Computed values

1. InGe3N3 [C2/m]: r2SCAN meta-GGA formation energy per atom 0.0 eV/atom
2. EuYBiAuO6 [P-1], (210) surface: r2SCAN meta-GGA surface energy γ 0.7 J/m^2